Simulation summary

compound	system	method	remark	result
substitutional Al at a Si dangling-bond site back-bonded to three N atoms near the SiO$_2$/Si$_3$N$_4$ interface	2.0 Å into the amorphous Si3N4 from interface 1	HISS	one site in one model; a hybrid's energy for a metal is a doubtful reference; not checked against measurements	passivation reaction energy (negative if exothermic) exchanging atoms with fcc Al and Si (Fermi level at mid-gap of amorphous Si3N4) -0.88 eV
Si dangling bond (backed by two Si and one O) with Al in place of the Si near the interface of HfO2/SiO2 on Si(001)	0.6 Å into the Si from interface 1, the upper (001) face of Si against SiO2	HISS	one site in one model; a hybrid's energy for a metal is a doubtful reference; not checked against measurements	passivation reaction energy (negative if exothermic) exchanging atoms with fcc Al and Si (Fermi level at mid-gap of Si) -0.96 eV
a Si dangling bond (backed by two Ge and one Si) with Al in place of the Si near the interface of HfO2/SiO2 on Si0.75Ge0.25(001) strained to Si	0.6 Å into the Si0.75Ge0.25 from interface 4, the lower (001) face of Si0.75Ge0.25 against SiO2	HISS	one site in one model; the defect moves or rebonds away from this site; a hybrid's energy for a metal is a doubtful reference; not checked against measurements	passivation reaction energy (negative if exothermic) exchanging atoms with fcc Al and Si (Fermi level at mid-gap of Si0.75Ge0.25) -0.26 eV
SiO$_2$ layer on Si(001)	Si dangling bond (backed by three Si, a model of the Pb1 centre) with Al in place of the Si near the interface, 0.7 Å into the Si from interface 2	HSE06	one site in one model; a hybrid's energy for a metal is a doubtful reference; not checked against measurements	passivation reaction energy (negative if exothermic) exchanging atoms with fcc Al and Si (Fermi level at mid-gap of Si) -0.22 eV